Simulation summary

Within DFT-r2SCAN, La3Mg3Ir2Pd (space group P-62m, #189) is found to have an average volume per atom of 22.9 Å³/atom.
Na2Mn2Br7 (space group C2/m, #12) was studied in r2SCAN+SOC, where its MAE density equals 0.34 MJ/m³, its magnetocrystalline anisotropy energy equals 0.38 meV per magnetic atom, its anisotropy field Ba equals 2.9 T, its magnetic hardness parameter √(K/(μ₀M_s²)) equals 2.19, its theoretical (BH)_max equals 18 kJ/m³ and its net spin magnetization equals 0.30 T.
Ta2Ni9Cu (space group P4/mmm, #123) was studied in DFT-r2SCAN, where its bulk elastic modulus equals 228 GPa.
Within DFT-r2SCAN, Li3CuSe2 (space group Ibam, #72) is found to have an a-axis electron effective mass of 0.35 m_0, a me*[001] of 0.37 m_0 and a me* along b of 0.43 m_0.
MgMnIrO6 (space group P-31c, #163) was studied in r2SCAN+U, where its net magnetic moment μ equals 0.00 μB/atom.
Within DFT-r2SCAN, BaCaPtSi3 (space group Fmmm, #69) is found to have a color coordinate L* of 67, a color coordinate a* of 3, a yellowness (b*) of -1 and a metric chroma C*ab of 3.
Within DFT-r2SCAN, Zr2PdZn (space group P4/mmm, #123) is found to have a real part of the dielectric function at 633 nm of -6.5 and an ε2 at 633 nm of 20.
Within DFT-r2SCAN, RhAu2Zn4 (space group I4/mmm, #139) is found to have a C_abs/V of a small sphere in water (400–700 nm) of 28 μm²/μm³ and a C_abs/V of a small sphere in water (700–1350 nm) of 2.2 μm²/μm³.
Ba2Cu (space group I4/mmm, #139) was studied in r2SCAN+rVV10, where its DOS at the Fermi level equals 0.73 per eV per atom.
CrNiRh2 (space group Pmmm) was studied in DFT-r2SCAN, where its C_abs/V of a small sphere in water (400–700 nm) equals 10 μm²/μm³ and its C_abs/V of a small sphere in water (700–1350 nm) equals 2.7 μm²/μm³.
K4Ca(CN2)3 (space group Im-3m, #229) was studied in DFT-r2SCAN, where its EFG asymmetry parameter η at the C site equals 0.00, its principal EFG component Vzz at the N site equals 2.10 ×10²¹ V/m², its EFG asymmetry parameter η at the N site equals 0.00, its absolute value of the nuclear quadrupole coupling constant of nitrogen equals 1.04 MHz and its position of the highest-frequency peak in the nitrogen NQR spectrum equals 0.778 MHz.
V5W5Mo2 (space group C2/m, #12) was studied in DFT-r2SCAN, where its theoretical band gap with SOC equals 0.00 eV.
LiGaSnO4 (space group Imma, #74) was studied in DFT-HSE06, where its theoretical VBM–CBM gap equals 4.52 eV.
Ta5CuS (space group F-43m) was studied in DFT-r2SCAN, where its imaginary part of the dielectric constant due to interband transitions at 0.5 eV equals 78, its imaginary part of the dielectric constant due to interband transitions at 0.75 eV equals 43, its imaginary part of the dielectric constant due to interband transitions at 1 eV equals 35, its imaginary part of the dielectric constant due to interband transitions at 1.25 eV equals 35, its imaginary part of the dielectric constant due to interband transitions at 1.5 eV equals 27 and its imaginary part of the dielectric constant due to interband transitions at 2 eV equals 22.
BiNiO(AsO4) (space group P-1, #2) was studied in r2SCAN+U, where its hydrostatic pressure coefficient of the energy gap equals -9.4 meV/GPa, its theoretical slope of Eg versus the natural logarithm of volume equals 0.69 eV, its theoretical direct-gap volume deformation potential aV equals 1.30 eV, its volume dependence of the magnetic moment, ∂ln m/∂ln V equals -0.01 and its bulk modulus equals 73.3 GPa.
C12H10Br2O6 (space group P21/c) was studied in r2SCAN+rVV10, where its energy separation between the two highest valence bands equals 0.00 eV.
Cm4BCl5 (space group C2/m, #12) was studied in DFT-HSE06, where its theoretical VBM–CBM gap equals 0.00 eV.
Within r2SCAN+SOC, Zr(SO4)2·4H2O (space group Fddd) is found to have a valence-band spin splitting Δv of 0.00 meV, a valence-band linear Rashba/Dresselhaus spin-splitting coefficient of 0.00 eV Å, a SOC-induced conduction-band spin splitting of 0.00 meV and a spin-splitting parameter α of the conduction band of 0.00 eV Å.
Within DFT-r2SCAN, CeIrPtSi2 (space group P4/nmm, #129) is found to have a Pt–Si nearest-neighbor distance of 2.43 Å, an Ir–Si nearest-neighbor distance of 2.44 Å and a Ce–Pt nearest-neighbor distance of 3.19 Å.
Within DFT-HSE06, Rb2PbHgF6 (space group Fm-3m, #225) is found to have a theoretical VBM–CBM gap of 3.35 eV.
Within DFT-r2SCAN, Mo6Cr7 (space group R-3m) is found to have a bulk elastic modulus of 272 GPa.
Within r2SCAN+SOC, Cs2MgI2Br2 (space group I4/mmm) is found to have a valence-band spin splitting Δv of 0.00 meV, a valence-band linear Rashba/Dresselhaus spin-splitting coefficient of 0.00 eV Å, a SOC-induced conduction-band spin splitting of 0.00 meV and a spin-splitting parameter α of the conduction band of 0.00 eV Å.
Within DFT-r2SCAN, Mg15Si (space group P-6m2, #187) is found to have an enthalpy of formation of 0.03 eV atom⁻¹.
RbAg2BiCl6 (space group R3) was studied in r2SCAN shifted to the HSE06 gap+SOC, where its ordinary refractive index at 589 nm equals 2.04 and its real part of the refractive index for E ∥ c at 589 nm equals 2.02.
K3Ce2PaTe6 (space group C2/m, #12) was studied in r2SCAN+rVV10, where its volume magnetization μ0M equals 0.10 T and its P(EF) equals 100 %.
Y2Ru2Si2B (space group C2/m, #12) was studied in DFT-r2SCAN, where its DOS at the Fermi level equals 0.35 per eV per atom.
Within DFT-r2SCAN, BaCu(SeO3)2 (space group C2/c, #15) is found to have a shear modulus μ of 17.2 GPa, a tensile modulus of 45.6 GPa, a Poisson ratio of 0.32, a crystal density of 4.54 g/cc, a bulk modulus of 35.6 GPa and a universal elastic anisotropy (AU) of 2.2.
Within DFT-r2SCAN, Li2AgTcF8 (space group Cmmm, #65) is found to have an average electron effective mass of 5.40 m_0.
Sr2Pt7Al12 (space group P-6, #174) was studied in DFT-r2SCAN, where its wavelength of the reflectance dip equals 400 nm and its R at the reflectance dip equals 43 %.
Within DFT-r2SCAN, Hf2Ni21B6 (space group Fm-3m) is found to have a theoretical band gap with SOC of 0.00 eV.
C3H7ClN6 (space group C2/m, #12) was studied in r2SCAN+rVV10, where its n-type DOS effective mass equals 3.7 m_0, its NC (300 K) equals 1.8e+20 cm⁻³, its energy distance from the lowest conduction band to the next equals 0.02 eV, its hole effective mass equals 5.9 m_0, its mh* (DOS) equals 5.5 m_0 and its valence-band effective DOS at room temperature equals 3.2e+20 cm⁻³.
Within r2SCAN+U, manganese tantalate (space group P42/mnm, #136) is found to have an average QTAIM charge of Mn of 1.60 e, an average QTAIM charge of Ta of 3.05 e and an average QTAIM charge of O of -1.28 e.